Calculated properties

Crystal  Space group  Method  Remark  ΔE$_{mix}$ vs. P63/mmc Re and P63/mmc Os [meV per atom]
Os1 Re1  Pmma  LAK  doubtful: it includes the strain energy of another functional's geometry  -111.6